At the HSEsol level, a neutral Co vacancy (site 1 of 2) in hexagonal IrCo6Pt (No. 187) (24-atom supercell) shows a density of states N(E) averaged over approximately E_F ± 0.4 eV of 0.349 states/eV per atom, a spin polarisation near the Fermi level of -41.63 % and a highest spin magnetic moment among all atomic sites of 2.240 μB.
At the EV93 level, a neutral Pt vacancy (next to 4 Co, 4 Ni and 4 Pt) in tetragonal CoPt2Ni2 (No. 107) (25-atom supercell) shows a density of states N(E) averaged over approximately E_F ± 0.4 eV of 1.270 states/eV per atom, a spin polarisation near the Fermi level of -58.29 %, a total spin moment m_s of the cell of 19.18 μB and a highest spin magnetic moment among all atomic sites of 1.926 μB.
At the HSE06 hybrid DFT level, Mn replacing Cr in cubic FrCrN2 (No. 227) (1 out of 8) shows a density of states N(E) averaged over approximately E_F ± 0.4 eV of 0.261 states/eV per atom.
At the HSE06 hybrid DFT level, tetragonal W4Ni11Pt (No. 121) shows a density of states N(E) averaged over approximately E_F ± 0.4 eV of 0.321 states/eV per atom.
At the optB88-vdW level, tetragonal AgCu2MnSe4 (No. 121) shows a density of states N(E) averaged over approximately E_F ± 0.4 eV of 0.505 states/eV per atom, a spin polarisation near the Fermi level of 47.63 % and a highest spin magnetic moment among all atomic sites of 2.525 μB.
According to DFT-LDA, trigonal Ti6Sn2O (No. 164) has a density of states N(E) averaged over approximately E_F ± 0.4 eV of 1.073 states/eV per atom.
At the DFT (PBEsol) level, orthorhombic Cu3Al (No. 59) shows a density of states N(E) averaged over approximately E_F ± 0.4 eV of 0.306 states/eV per atom.
At the HSE06 hybrid DFT level, Cu replacing Co in monoclinic Fe6Co2PdNi3 (No. 10) (1 out of 4) shows a density of states N(E) averaged over approximately E_F ± 0.4 eV of 0.359 states/eV per atom, a spin polarisation near the Fermi level of -46.79 %, a total spin moment m_s of the cell of 46.56 μB and a highest spin magnetic moment among all atomic sites of 3.323 μB.